Simulation summary

Formula; Space group; Method; Calculated widest gap near the Fermi level [eV]; Calculated gap between filled and empty levels [eV]
Mg₃ICl₅; P31m; r2SCAN+rVV10; 5.439; 5.439